Calculated properties

hydrogen-terminated silicon (111) with one hydrogen atom on every surface atom, band of the bend of SiH bonded to three Si (8 modes per cell) at the reacting site before the step Si-H* + MoO2Cl2 → Si-MoO2Cl* + HCl, slab model with a cell area of 1.2 nm²; r2SCAN+rVV10; lowest harmonic frequency in the band: 620 cm^-1; harmonic vibrational frequency of the band's highest mode: 637 cm^-1